Simulation summary

* Cu9CoSb2 (space group P-3m1): MACE-MPA-0 (machine-learned potential) transverse speed of sound in a polycrystal 1.691 km/s, elastic Debye temperature 237.1 K
* Pd3PtGe2 (space group C2/c), (001) surface, 3.8 Å film: BLYP work function 4.32 eV
* UCuAs2 (space group P4/nmm), (100)-oriented surface, 3.9 Å film: HSE06 hybrid DFT density of states within about 0.2 eV of the Fermi level 0.181 states/eV per atom, spin polarisation near the Fermi level 28.09 %, largest spin moment on one atom 1.740 μB
* YNi4Sn6 (space group I-42m): DFT-LDA density of states within about 0.4 eV of the Fermi level 0.570 states/eV per atom
* RhAl3 (space group P63/mmc), (11-20) surface, 4.3 Å film: HSE06 hybrid DFT calculated band gap 0.00 eV
* Cd3Se2Te (space group Fdd2): r2SCANh calculated widest gap near the Fermi level 1.524 eV, calculated gap between filled and empty levels 1.524 eV
* SbVS4 (space group P2/m), 2D sheet, 2 layers: r2SCAN+D3(BJ) work function 5.76 eV
* IrO2 (space group P42/mnm), (101) surface, 5.2 Å film: DFT (PBEsol) work function 5.29 eV
* TiCuAl (space group Imma), Ga dopant on an Al site, 1 in 12: MACE-MPA-0 (machine-learned potential) substitution energy -0.04 eV
* SiO2 (space group Pnnm), Ge dopant on a Si site, 1 in 16: optB88-vdW calculated widest gap near the Fermi level 5.706 eV, calculated gap between filled and empty levels 5.706 eV [measured: undoped SiO2 (quartz, P3121): band gap 9.0 eV (approximate)]
* InGa3NAs3 (space group Pm), neutral In vacancy, 32-atom cell: r2SCAN meta-GGA (remark: doubtful: the result may have an error that comes from the set-up or the analysis) mean outward shift of the defect site's first shell of neighbours 0.221 Å
* BeZn3Te4 (space group P-43m), Se dopant on a Te site, 1 in 16: HSE06 hybrid DFT calculated widest gap near the Fermi level 2.610 eV, calculated gap between filled and empty levels 2.610 eV